a dielectric-dependent hybrid + spin-orbit coupling run on junction between β-AlInxGa1−xO3 (x = 0.25) and β-(AlxGa1−x)2O3 (x = 0.25) on β-Ga2O3(−201) finished: conduction band lineup (second layer measured from the first layer) = -0.313 eV, calculated band gap of the first layer = 5.75 eV, calculated band gap of the second layer = 5.41 eV
HSE06 + spin-orbit coupling run on junction between AlxGa1−xSb (x = 0.1875) and InAs on InAs(001) finished: conduction band lineup (second layer measured from the first layer) = -1.04 eV, valence band lineup (first layer measured from the second layer) = 0.525 eV, calculated band gap of the first layer = 0.810 eV, calculated band gap of the second layer = 0.300 eV
HSE06 + spin-orbit coupling run on junction between ZnS0.5Se0.25Te0.25 and MgS on GaAs(001) finished: conduction band lineup (second layer measured from the first layer) = 0.458 eV, valence band lineup (first layer measured from the second layer) = 1.86 eV, calculated band gap of the first layer = 2.22 eV, calculated band gap of the second layer = 4.53 eV
HSE06 + spin-orbit coupling run on junction between InxGa1−xAs (x = 0.125) and AlAs1−xPx (x = 0.3125) on GaAs(001) finished: conduction band lineup (second layer measured from the first layer) = 0.108 eV, valence band lineup (first layer measured from the second layer) = 0.733 eV, calculated band gap of the first layer = 1.09 eV, calculated band gap of the second layer = 1.93 eV
HSE06 + spin-orbit coupling run on junction between AlxGa1−xP (x = 0.5) and AlxGa1−xP (x = 0.9375) on GaP(110) finished: conduction band lineup (second layer measured from the first layer) = -0.264 eV, valence band lineup (first layer measured from the second layer) = 0.255 eV, calculated band gap of the first layer = 2.20 eV, calculated band gap of the second layer = 2.19 eV
HSE06 + spin-orbit coupling run on junction between GaAs and GaAs1−xSbx (x = 0.125) on In0.4Ga0.6As(001) finished: conduction band lineup (second layer measured from the first layer) = -0.0305 eV, valence band lineup (first layer measured from the second layer) = -0.0917 eV, calculated band gap of the first layer = 0.850 eV, calculated band gap of the second layer = 0.728 eV
HSE06 + spin-orbit coupling run on junction between GaAs1−xPx (x = 0.4375) and Al0.5Ga0.5As0.5P0.5 on GaAs0.5625P0.4375(001) finished: conduction band lineup (second layer measured from the first layer) = -0.217 eV, valence band lineup (first layer measured from the second layer) = 0.326 eV, calculated band gap of the first layer = 1.92 eV, calculated band gap of the second layer = 2.03 eV
HSE06 + spin-orbit coupling run on junction between Si and Si1−xGex (x = 0.125) on Ge(001) finished: conduction band lineup (second layer measured from the first layer) = 0.0971 eV, valence band lineup (first layer measured from the second layer) = -0.0716 eV, calculated band gap of the first layer = 0.469 eV, calculated band gap of the second layer = 0.494 eV
HSE06 + spin-orbit coupling run on junction between InxGa1−xP (x = 0.5625) and Ge on GaAs(110) (remark: this method failed a lab check: barrier for electrons) finished: conduction band lineup (second layer measured from the first layer) = -0.180 eV
HSE06 + spin-orbit coupling run on junction between GaAs and InxGa1−xAs (x = 0.3125) on In0.3125Ga0.6875As(110) finished: conduction band lineup (second layer measured from the first layer) = -0.0974 eV, valence band lineup (first layer measured from the second layer) = 0.0437 eV, calculated band gap of the first layer = 0.852 eV, calculated band gap of the second layer = 0.798 eV
a dielectric-dependent hybrid + spin-orbit coupling run on junction between NaxAg1−xNbO3 (x = 0.5) and BaTiO3 on K0.5Ag0.5NbO3(001) (remark: this method failed a lab check: barrier for electrons) finished: conduction band lineup (second layer measured from the first layer) = 0.304 eV
HSE06 + spin-orbit coupling run on junction between InxGa1−xP (x = 0.5) and In0.125Al0.875As0.8125P0.1875 on GaAs(001) finished: conduction band lineup (second layer measured from the first layer) = -0.0376 eV, valence band lineup (first layer measured from the second layer) = 0.0232 eV, calculated band gap of the first layer = 1.94 eV, calculated band gap of the second layer = 1.93 eV
HSE06 + spin-orbit coupling run on junction between InxAl1−xAs (x = 0.125) and AlAs on In0.125Al0.875As(001) finished: conduction band lineup (second layer measured from the first layer) = -0.0982 eV, valence band lineup (first layer measured from the second layer) = 0.0656 eV, calculated band gap of the first layer = 1.95 eV, calculated band gap of the second layer = 1.91 eV
a dielectric-dependent hybrid + spin-orbit coupling run on BaSnO3/KNbO3 on SrZrO3(001) (remark: this method failed a lab check: barrier for electrons) finished: conduction band lineup (second layer measured from the first layer) = 0.177 eV
HSE06 + spin-orbit coupling run on junction between In0.5625Al0.0625Ga0.375As and InAs1−xPx (x = 0.75) on InP(001) finished: conduction band lineup (second layer measured from the first layer) = 0.151 eV, valence band lineup (first layer measured from the second layer) = 0.252 eV, calculated band gap of the first layer = 0.691 eV, calculated band gap of the second layer = 1.09 eV
HSE06 + spin-orbit coupling run on junction between Si and Si1−xGex (x = 0.6875) on Si0.75Ge0.25(001) finished: conduction band lineup (second layer measured from the first layer) = 0.401 eV, valence band lineup (first layer measured from the second layer) = -0.592 eV, calculated band gap of the first layer = 0.961 eV, calculated band gap of the second layer = 0.771 eV
HSE06 + spin-orbit coupling run on junction between Si1−xGex (x = 0.9375) and Si0.4375Ge0.5Sn0.0625 on Si0.21875Ge0.78125(001) finished: conduction band lineup (second layer measured from the first layer) = -0.142 eV, valence band lineup (first layer measured from the second layer) = 0.235 eV, calculated band gap of the first layer = 0.778 eV, calculated band gap of the second layer = 0.871 eV
HSE06 + spin-orbit coupling run on Ge/ZnS0.0625Se0.9375 on GaAs(110) (remark: this method failed a lab check: barrier for electrons) finished: conduction band lineup (second layer measured from the first layer) = 0.0386 eV
HSE06 + spin-orbit coupling run on junction between AlxGa1−xAs (x = 0.3125) and AlxGa1−xAs (x = 0.1875) on GaAs(001) finished: conduction band lineup (second layer measured from the first layer) = -0.112 eV, valence band lineup (first layer measured from the second layer) = -0.0721 eV, calculated band gap of the first layer = 1.72 eV, calculated band gap of the second layer = 1.53 eV
HSE06 + spin-orbit coupling run on junction between GaSb and ZnxCd1−xSe (x = 0.1875) on GaSb(110) (remark: this method failed a lab check: barrier for electrons) finished: conduction band lineup (second layer measured from the first layer) = -0.666 eV
HSE06 + spin-orbit coupling run on junction between Si1−xGex (x = 0.65625) and Si1−xGex (x = 0.625) on Si(001) finished: conduction band lineup (second layer measured from the first layer) = -0.0112 eV, valence band lineup (first layer measured from the second layer) = 0.0354 eV, calculated band gap of the first layer = 0.668 eV, calculated band gap of the second layer = 0.693 eV
HSE06 + spin-orbit coupling run on Ge/Al0.8125Ga0.1875As on Ge(110) (remark: this method failed a lab check: barrier for electrons) finished: conduction band lineup (second layer measured from the first layer) = 0.112 eV
HSE06 + spin-orbit coupling run on junction between In0.8125Ga0.1875As0.1875Sb0.8125 and In0.25Al0.375Ga0.375Sb on In0.25Al0.375Ga0.375Sb(110) finished: conduction band lineup (second layer measured from the first layer) = 0.547 eV, valence band lineup (first layer measured from the second layer) = 0.209 eV, calculated band gap of the second layer = 0.866 eV
HSE06 + spin-orbit coupling run on ZnS/AlP on ZnS(110) (remark: this method failed a lab check: barrier for electrons) finished: conduction band lineup (second layer measured from the first layer) = -0.581 eV